rev-vdW-DF2 predicts that the band of the Si-O stretch of OH bonded to Si (mixed with the motion of the slab's own bonds; the higher in wavenumber of 2 such; one mode per cell) at the reacting site before the step O-H* + O-Si(nPr)Cl2* → (O)2Si(nPr)Cl* + HCl (earlier: Si(nPr)Cl3 binds at O-H and loses Cl as HCl) on amorphous SiO₂ with a surface OH density of 4.1 nm⁻² (cell covering 1.5 square nanometres) (remark: one small patch, and a learned potential made the glass) has a d_avg of the bonds involved in the stretching mode of 1.624 Å. r²SCAN+rVV10 predicts that the band of the C-C stretch of CH3 bonded to C (the lower in wavenumber of 2 such; 2 modes per cell) at the reacting site after the step Si-H* + Ir(acac)3 → Si-Ir(acac)2* + Hacac on 2×1-reconstructed (100) face of silicon with one hydrogen atom chemisorbed on every dimer atom (cell covering 1.2 square nanometres) (remark: the product may have lower forms) has a d_avg of the bonds involved in the stretching mode of 1.499 Å, a longitudinal Cartesian force constant between the bonded atoms of 19.4 eV/Å² and a share of the assigned vibration in the band of 67 %. rev-vdW-DF2 gives the band of the O-H stretch of hydrogen-bonded OH bonded to two Hf (the higher in wavenumber of 2 such; one mode per cell) at the reacting site before the step O-H* + O-HfCl3* → (O)2HfCl2* + HCl (earlier: HfCl4 binds at O-H and loses Cl as HCl; one surface proton had also moved) on hydroxylated (001) surface of monoclinic HfO₂ with 7.6 bridging OH groups per nm² (cell covering 1.1 square nanometres) a d_avg of the bonds involved in the stretching mode of 0.987 Å.